compound  symmetry  system  method  remark  result
SiH3(NMe2) adsorbed on AlN(0001), with three F for every four top Al atoms  -  non-dissociative adsorption, θ = 1.00 nm⁻²  HSE06-D3//r2SCAN+rVV10  not checked against measurements; the slab has an unscreened polarization field; a bond of the surface opens  adsorbate binding energy E_b (more negative = stronger binding) -2.29 eV
gaseous InH3(py)  -  name: trihydrido(pyridine)indium  binary-encounter-Bethe (BEB) theory on G0W0 levels//ωB97X-D3(BJ)  not checked against measurements  total ionisation cross section σ_ion for 70 eV electrons 18.7 Å²; total ionisation cross section σ_ion for 100 eV electrons 18.2 Å²; total ionisation cross section σ_ion for 200 eV electrons 14.6 Å²; total ionisation cross section σ_ion for 500 eV electrons 8.72 Å²; total ionisation cross section σ_ion for 1000 eV electrons 5.35 Å²
amorphous Ga-Zn oxide (Ga:Zn = 1:2)  -  Zn atom (bonded to 4 O at 1.90 to 2.07 Å), defect-free, quenched sample 5  LAK on r2SCAN geometries  such values missed their lab check; a learned potential made the glass  ⁶⁷Zn quadrupolar coupling constant C_Q 24.8 MHz
fluorinated anatase TiO2(101), with 10.3 F per nm²  -  reaction Ti* + 4 F* + 4 HCOOH(g) → Ti vacancy + Ti(HCOO)4(g) + 4 HF(g) at a top Ti atom (originally bonded to 4 O and 2 F), 1.16 nm² cell  rev-vdW-DF2//r2SCAN+rVV10  r2SCAN+rVV10 missed its lab check on which materials etch  energy change of the overall reaction per etched atom 4.61 eV
Al(iPr-amd)(CH3)2 adsorbed on Al/Cu-terminated θ-CuAl2(101)  -  iPr-amd: N,N'-diisopropylacetamidinate  RPBE//rev-vdW-DF2  the same calculation in rev-vdW-DF2 missed its lab check  adsorption energy ΔE_ads (exothermic negative) 1.00 eV; ΔE_f [Al(s), CH4(g), NH3(g), H2(g) reference] 9.60 eV
pristine (111) facet of Ag  -  ordered monolayer of the alkyne C10H18 (R-C≡CH → RCC* + ½ H2, R = octyl), grafting density 4.63 molecules/nm², 1 per simulation cell  rev-vdW-DF2  -  number of tail bonds in the gauche conformation 0 per cell; ⟨N_bonds⟩ (molecule–surface) 3 per molecule; average adsorbate–substrate bond length d(C–Ag) 2.30 angstrom
zinc blende AlN with In on 16.7% of the cation sites and Y on 16.7% of the cation sites  -  stress-free, one quasi-random Al32In8Y8N48 cell  DFT (PBEsol)  the same calculation in HSE06 missed its lab check  theoretical bandgap energy (counting any defect levels) 2.16 eV
elementary step Ta(CH3)3Cl2* → Ta(CH3)3Cl* + Cl* on the Si-terminated (10-12) surface of TaSi2 at a preadsorbed Si coverage of 11.8 nm⁻²  -  slab area 1.53 × 10⁻¹⁴ cm² per cell  optB88-vdW//rev-vdW-DF2  the same calculation in rev-vdW-DF2 missed its lab check on clean surfaces' barriers; no saddle, as the path falls straight to the products; the top lies below the separated reactants or products  energy barrier of the proposed pathway from the adsorbed reactant -0.01 eV; energy of the highest point on the proposed path relative to the gas-phase reactant -0.89 eV
Cl-covered Co(0001) at a coverage of 9.5 Cl atoms/nm², starting from the clean surface  -  periodic surface cell, 0.63 nm² in area  rev-vdW-DF2//r2SCAN+rVV10  r2SCAN+rVV10 missed its lab check on level shifts  electronic work function 5.41 eV; work function shift with respect to the unmodified surface 0.18 eV
amorphous-phase GeS2  -  one Xe atom, bottleneck geometry for a single cell: centre to nearest atom of the empty glass 1.48 Å, shortest guest–glass separation Xe···S 3.29 Å  rev-vdW-DF2 on r2SCAN+rVV10 geometries  not checked against measurements; a learned potential made the glass; the barrier is only a lower bound for its path; the top is approximate, as no saddle converged  E_TS − E_gas for permeation (TS: highest point of the easiest path through the glass, gas: free-gas reference state) 1.09 eV; diffusion barrier (highest point on the lowest-barrier path through the glass, relative to the lowest-energy site) 1.20 eV
Q³ α-cristobalite SiO2(101) surface (4.9 SiOH nm⁻²)  -  loss peak (mostly the umbrella of CH3 bonded to Si) in the infrared difference spectrum (after less before, reacting groups only, field normal to the surface, 20 cm-1 line width) of the step O-SiMe3* + SiH(NMe2)3 → O-SiH(NMe2)2* + SiMe3(NMe2) (earlier: SiMe3(NMe2) binds at O-H and loses NMe2 as HNMe2), computational cell 1.6 nm² in area  r2SCAN+rVV10  such values missed their lab check in r2SCAN+rVV10; the product may have lower forms  harmonic wavenumber 1270 cm^-1
Si40C44H60 model of a-SiC:H at 42 at% H  -  reaction Si-CH3 + HBr → Si-Br + CH4 of one molecule with one Si-CH3 bond, for cleavage of one typical Si–C bond of length 1.89 Å, Si center bound to 4 C, departing C bound to 3 H and 1 Si, angles at C of 111°, 111° and 112° to the bond  rev-vdW-DF2 on r2SCAN+rVV10 geometries  the same calculation in r2SCAN+rVV10 missed its lab check on reaction energies; the glass is a bond-switching model  ΔE_r (free gas + empty glass → reacted glass + free gaseous byproduct, < 0 if favorable) -1.27 eV
reaction [Bi(CH3N5)(OH)(H2O)5]²⁺ ⇌ [Bi(CH3N5)(OH)2(H2O)3]⁺ + H2O + H⁺ in aqueous solution  -  ligand, in any protonation state: 5-aminotetrazolate  DLPNO-CCSD(T)/CBS//B3LYP-D4 plus ωB97M-V/SMD solvation with no outer waters and a literature proton hydration energy  the same calculation in ωB97M-V/SMD missed its lab check; the method's mean absolute error on like measurements is 4.4 log units  −log K_a at 25 °C -0.2
C on O's site with added H near the interface of amorphous SiO2 on amorphous InGaZnO4  -  1.7 Å into the amorphous InGaZnO4 from interface 1  HSE06 hybrid DFT  one site in one model; one charge is only metastable; the passivant doesn't stay bonded at the defect; includes a wider rearrangement of the stack; an unsure charge correction; this method missed its lab check  (+5/+4) charge transition level above the a-InGaZnO4 VBM 4.46 eV
zinc-blende SiC  -  gold on the silicon site (Au_Si), 3C polytype, charge -1, spin 1, about C3v symmetry, nucleus: C with 4 Si at 1.87 to 1.90 Å, 4.78 Å from the atom with the most spin, mean of 6 alike  HSE06 hybrid DFT  the ground state is unsure  carbon-13 contact hyperfine coupling 8.96 MHz; dipolar part of the ¹³C hyperfine interaction, (A∥ − A_iso)/2 1.73 MHz; ∫(ρ↑ − ρ↓) dV over the atom's Voronoi cell 0.032 electrons; spin-up minus spin-down s occupation in the atom's PAW sphere 0.003 electrons; spin-up minus spin-down p occupation in the atom's PAW sphere 0.018 electrons
ordered Sc0.125Al0.875N  Cm  palladium on the scandium site (Pd_Sc), atomically ordered alloy  r2SCAN with HSE06 band edges  -  lower limit of the stable charge states -3 e
reaction H2O2* → 2 OH* on Rh(111) precovered with 1.9 (MeCp) per nm²  -  slab area 1.57 × 10⁻¹⁴ cm² per cell  harmonic transition-state theory on rev-vdW-DF2  this method missed its lab check on clean surfaces' barriers; any barrier to entering the layer is left out  log10 γ (reaction probability per gas-phase collision with the surface, no blocking by the layer, 300 °C) 0.0
beta-Ga2O3  C2/m  phosphorus on the oxygen site (P_O), O site, CN = 3 (Ga), d_avg = 1.91 Å, M = 0 μB (q = +3), 1 μB (q = +2), metastable at q = +3  HISS + one-dimensional multiphonon theory with HSE06 coupling  it has rearranged away from the named sites; one charge is never the lowest (negative U); one vibration describes it poorly; from an extrapolated curve; near or past the s-wave limit, so it only shows fast capture; such values missed their lab check badly, and real capture can be far faster  direct NMP electron capture cross section, 300 K, charge state +3 1.6e-13 cm²
SiH3Cl* scission to SiH3* + Cl* on Si-terminated PtSi (011) (axis convention b < a < c) precovered by 15.8 Si nm⁻²  -  slab area 1.58 × 10⁻¹⁴ cm² per cell  r2SCAN+rVV10//rev-vdW-DF2  the same calculation in rev-vdW-DF2 missed its lab check on clean surfaces' barriers; the surface itself rearranges; the layer rearranges into a lower form than its reference; the search may have missed a lower arrangement of the layer  reverse activation barrier from the separately adsorbed products 1.64 eV
Co replacing Al at the Σ7 (321) symmetric tilt boundary about [-111] in CsCl-type NiAl  -  1 solute atom per 0.92 nm²  r2SCAN meta-GGA  not checked against measurements  ΔW_sep per solute atom (Rice-Wang), as-cleaved solute site, negative for embrittlement 0.46 eV; solute-induced change in work of separation, without solute migration to a more stable surface site 0.08 J m⁻²; surface segregation energy from a substitutional site in bulk NiAl, solute left at its as-cleaved site (negative if bound) 0.16 eV
zinc substituting for hafnium near the interface of amorphous HfO2 on amorphous InGaZn4O7  -  within a-HfO2, 5.9 Å beyond interface 1, first shell of 6 O  HISS  one site in one model; shallow levels aren't counted; includes a wider rearrangement of the stack  equilibrium trap charge state with E_F at E_v of a-InGaZn4O7 0.00 e; thermodynamically stable charge state for E_F at the a-InGaZn4O7 CBM -2 e
reactant complex of the gas-phase abstraction Ru(cymene)(tmm) + CH3 → Ru(cyclo[C(CH(CH3)2)CHCHC(CH2)CHCH])(tmm) + CH4  -  doublet; cymene: p-cymene, tmm: trimethylenemethane  ωB97M-V//ωB97X-D3(BJ)  not checked against measurements  relative enthalpy at 298 K (vs. separated reactants) -5.1 kJ mol⁻¹
TiC  Fm-3m  dissolved Cd, rich limits set by the pure elements or spontaneous vacancies, ignoring other compounds  r2SCAN meta-GGA  this method missed its lab check  Q (V_C mechanism, equilibrium, Ti-rich, from the most stable site) 3.07 eV; C-rich equilibrium activation enthalpy of diffusion via V_C, with its most stable site as the zero of energy 3.87 eV
bare monoclinic ZrO2(-111)  -  O atom (in C2F3O2; bonded to C, and to Zr of the surface; one of 2 alike) of reacted CF3COOH (split into C2F3O2 (on Zr) and H (on O)), coverage 0.75 per nm²  r2SCAN on r2SCAN+rVV10 geometries  other products may be lower  ground-state Bader charge of O -1.22 e; Bader charge on core-ionised O, counting the hole's positive charge -0.71 e; Bader electron gain ΔN of the adsorbate in response to core ionization (overestimates the transferred charge) 0.21; full span of initial-state O 1s XPS shifts within the set of like atoms (highest − lowest) 0.10 eV
(OH + H)/Ge(100)-(2×1) with one pair on every dimer and all pairs oriented alike along the row  -  band of the N-C stretch of CH3 bonded to N (mixed with the N-C stretch of CH2 bonded to C and N; the higher in wavenumber of 2 such; 3 modes per cell) at the reacting site after the step O-H* + Hf(NEtMe)4 → O-Hf(NEtMe)3* + HNEtMe, computational cell 1.3 nm² in area  DFT (PBEsol)  the product may have lower forms  intensity-weighted mean harmonic frequency 1149 cm^-1
cubic InP  F-43m  pair made of oxygen on the phosphorus site and oxygen on the phosphorus site (O_P–O_P), charge +1, spin 1/2, about Cs symmetry, nucleus: P with 4 In at 2.56 Å, 6.53 Å from the atom with the most spin, mean of 2 alike  HSE06 hybrid DFT  this charge is never the stable one; the isotropic part lacks core polarization  ³¹P A-tensor principal component of least magnitude 14.8 MHz; ³¹P A-tensor principal component of second-largest magnitude 15.2 MHz; strongest principal phosphorus-31 hyperfine coupling 26.8 MHz
interstitial C near the interface of HfO2/SiO2 on Si(001) (model 2)  -  0.1 Å into the amorphous SiO2 from interface 3, the second interface of SiO2 with HfO2, bonded to 2 O + 1 Si at charge +2, bonded to 1 Hf + 1 O + 1 Si at charge -1  r2SCAN meta-GGA  one site in one model; shallow levels aren't counted; includes a wider rearrangement of the stack  equilibrium trap charge state with E_F at E_v of Si 2 e; q(E_F = E_C), Si 0.00 e
amorphous indium gallium oxide with an atomic In:Ga ratio of 2:1  -  O atom (bonded to 4 In; 3.79 Å from the defect) at interstitial H (charge +1; as a hydroxyl; nearest metals In at 2.5 Å, In at 2.6 Å, In at 2.7 Å, In at 2.7 Å and Ga at 3.2 Å)  HSE06 on r2SCAN geometries  such values missed their lab check; a learned potential made the glass  ¹⁷O C_Q 2.22 MHz
t-HfO2  -  cobalt on the hafnium site (Co_Hf)  DD-RSH-CAM  a further charge may be stable; this method missed its lab check  q_max (stable charge states) 7 e
reaction HfCpNCl2* → HfCpNCl* + Cl* on Hf/N-terminated HfN(100)  -  -  r2SCAN+rVV10//rev-vdW-DF2  the same calculation in rev-vdW-DF2 missed its lab check  E_a from the adsorbed reactant 0.09 eV
Si-Si bond-breaking attack of OH⁻(aq) on the Si(SiH3)2(OH)-SiH3 cluster model of silicon  -  associative pathway, 2 additional explicit waters, etchant concentration 1 mol/L  r2SCAN-D4/SMD//B3LYP-D4  this method missed its lab check; the change with temperature is unreliable  common logarithm of the transition-state theory (TST) rate per bond per second in 1 molar etchant at 80 °C 3.7
RhAl intermetallic  Pm-3m  vanadium diffusion via vacancies, substitutional on the Al site, paired with V_Al  r2SCAN meta-GGA  not checked against measurements  vacancy–solute binding energy, positive for attraction 0.00 eV